{"formula": "TaZrB4", "sg": "R-3m, #166", "xc": "r2SCAN", "bulk modulus [GPa]": 266}